Calculations on the (221) surface of Ba2Sb7I [P213] with r2SCAN (remark: perhaps lowered by a distortion) yield a surface energy of 0.26 J/m2.
With r2SCAN, we obtain for the (110) face of L21 Ru₂TaAl a surface energy of 2.97 J/m2.
Calculations on the (101) face of CsLuO₂ [I4̄2d] with r2SCAN yield a surface energy of 0.81 J/m2.
Calculations on the (110) face of Sc₂TiO₅ [Cmcm] with r2SCAN+rVV10 yield a surface energy of 1.03 J/m2.
With r2SCAN, we obtain for the (112̄0) face of LaSiAsO₆ [P312] a surface energy of 1.12 J/m2.
Calculations on the (331) surface of ScZrFe4 [F-43m] with r2SCAN yield a surface energy of 2.39 J/m2.
Calculations on the (110) face of K₂PdSi₅S₁₂ [I4/mcm] with r2SCAN yield a surface energy of 0.09 J/m2.
With r2SCAN, we obtain for the (101) face of tetragonal yttrium oxyfluoride [P4/nmm] a surface energy of 0.82 J/m2.
Calculations on the (0001) face of Ti₁₂N₁₃ [P3̄m1] with r2SCAN+rVV10 yield a surface energy of 0.37 J/m2.
Calculations on the (110) face of NaCu₅As₂S₈ [Pm] with r2SCAN yield a surface energy of 0.21 J/m2.
Calculations on the (101) face of CaPd₂Ga₂ [P4/nmm] with r2SCAN yield a surface energy of 1.16 J/m2.
Calculations on the (201) face of La₃TiO₆ [Cmc2₁] with r2SCAN+U+rVV10 yield a surface energy of 1.02 J/m2.